DFT results

r2SCAN+rVV10 run on anatase (TiO2)_8 containing 5 substitutional Sn at Ti positions, single SQS, zero stress, space group P2 (remark: not checked against measurements) finished: share of O in the valence band edge = 0.96, share of Ti in the conduction band edge = 0.79, share of O in the conduction band edge = 0.10, share of Sn in the conduction band edge = 0.10
r2SCAN+rVV10 run on rutile TiO2 with 2 In for Ti and 2 F for O in 8 formula units, lowest arrangement found, stress-free, space group Amm2 (remark: not checked against measurements) finished: share of O in the valence band edge = 0.98, share of Ti in the conduction band edge = 0.79, share of In in the conduction band edge = 0.12, share of O in the conduction band edge = 0.08
r2SCAN+rVV10 run on perovskite CaTiO3 with 1 Ca for Ti and 1 O vacancy in 8 formula units, lowest arrangement found, stress-free, space group P1 (remark: not checked against measurements) finished: share of O in the valence band edge = 0.93, share of Ti in the conduction band edge = 0.93, share of O in the conduction band edge = 0.05
r2SCAN+rVV10 run on anatase TiO2 co-doped with 1 N and 1 F on O sites per 8 formula units, lowest arrangement found, stress-free, space group Cmm2 (remark: not checked against measurements) finished: share of O in the valence band edge = 0.50, share of N in the valence band edge = 0.40, share of Ti in the valence band edge = 0.10, share of Ti in the conduction band edge = 0.98